Calculated properties

We ran RPBE on H diffusion along the Σ17 (530)[001] symmetric tilt grain boundary in bcc Mo (remark: the same calculation in r2SCAN missed its lab check) and found that its E_m(H_i) along [001] is 0.28 eV and its E_m(H_i) along [3-50] is 0.68 eV.